Compound	Symmetry	System	Theory	Result
InSb2Te4	R-3m	-	r²SCAN+rVV10	B_0 35 GPa
CoFeSi2	P21	-	r2SCAN	largest site-resolved magnetic moment 0.74 Bohr magnetons; net magnetization 0.28 T; Fermi-level spin polarization magnitude 43 %; lowest energy among non-FM spin configurations, referenced to FM 24 meV per magnetic atom
GaHf4N3	P63/mmc	neutral N vacancy	r2SCAN	net magnetic moment of the vacancy supercell relative to the pristine supercell 0.00 Bohr magnetons
Au2Ga2Te3Se	C2	-	r²SCAN+rVV10	volume 28.2 A^3/atom
La2Al2Sn	Cmcm	(010) surface	r2SCAN	surface energy 0.58 J/m2
Nb16O80TeV15	Cm	-	r2SCAN	volume 16.5 A^3/atom
Al2MgY3	P-3m1	-	r2SCAN	elastic shear modulus 39 GPa; Young's modulus of elasticity 95 GPa
MnO4V	Imma	-	r²SCAN+U	volume 10.6 A^3/atom
Ni2TiGe	Fm-3m	-	r2SCAN	theoretical density 7.98 g/cm3; energy relative to the most stable decomposition products 91 meV atom⁻¹; cohesive energy per atom 4.97 eV per atom; N(E_F) 0.53 per eV per atom
La2O9W2	P-1	-	r2SCAN	elastic shear modulus 43 GPa; Young's modulus of elasticity 112 GPa
La3Sn2Zn2	Immm	-	PBEsol	ΔH_f -0.62 eV per atom
MoO6Sb2	C2/m	-	r²SCAN+rVV10	theoretical density 5.96 g/cm3; energy relative to the most stable decomposition products 116 meV atom⁻¹; cohesive energy per atom 4.81 eV per atom